Calculated properties

Au2IrO3 [Pm] by DFT (r2SCAN) -> net moment 0.0 μB/atom
Co2PdBi [P3] by r2SCAN+rVV10 (remark: the magnetic order is undecided) -> net moment 0.9 μB/atom